Simulation summary

When perovskite-type BaTiO3 in which zirconium replaces 6 of the titanium atoms in 8 formula units (one quasi-random structure, cell and atomic positions fully optimized) is calculated with DFT (LDA) (remark: not checked against measurements), the energy relative to 0.25 perovskite BaTiO3 + 0.75 perovskite BaZrO3 is 39.1 meV per formula unit.